We ran r²SCAN on Rb₂Se [Fdd2, No. 43] and found that its calculated minimum direct band gap is 2.353 eV.